the SiHCl<sub>3</sub>* → SiHCl<sub>2</sub>* + Cl* step on RhSi(011) with Si termination, MnP prototype, axes b < a < c, and 10.1 F per nm² preadsorbed (1.58 nm² cell) was studied in rev-vdW-DF2 (remark: this method missed its lab check on clean surfaces' barriers; the surface itself rearranges; the layer rearranges into a lower form than its reference; the layer has a lower arrangement that the search missed; counts from the reactant's rearranged layer; the top may be too high, as its layer is in a higher form than the reactant's; may include a further rebuilding of the surface), where its E<sub>TS</sub> − E<sub>IS</sub>, with the adsorbed reactant as initial state equals 1.87 eV.
the reactant complex of the gas-phase oxidative addition IrCp + NH3 → IrH(NH2)Cp (triplet) was studied in r2SCAN-D4//ωB97X-D3(BJ) (remark: not checked against measurements; strong spin-orbit coupling is left out), where its relative enthalpy ΔH at 298 K (isolated reactants taken as zero) equals -163.1 kJ/mol.
adsorbed Fe cluster of size n = 6 on Cu(100) (unreacted with the surface) was studied in r2SCAN+rVV10 (remark: this method missed its lab check; rests on an intact structure that is metastable against reacting with the surface), where its E<sub>upright</sub>/heaped − E<sub>flat</sub> equals 0.17 eV.
Within DFT (r2SCAN), self-trapped holes (a peroxide at charge +2) in amorphous Ga-Zn oxide (Ga:Zn = 1:5) (on atoms within a few Å of an O site at the top of the valence band, originally bonded to Ga at 1.89 Å, Zn at 2.02 Å, Zn at 2.08 Å, Zn at 2.16 Å) (remark: a learned potential made the glass; not checked against measurements, and a related check on crystals missed; a single hole may be bound too weakly; one site in one model; includes a lasting rearrangement of the glass; a lower form of another sort isn't counted; the holes would rather be in the valence band) is found to have a (+/0) level's depth below the conduction band minimum of 1.98 eV and a (+/0) level relative to the valence band maximum of -0.60 eV.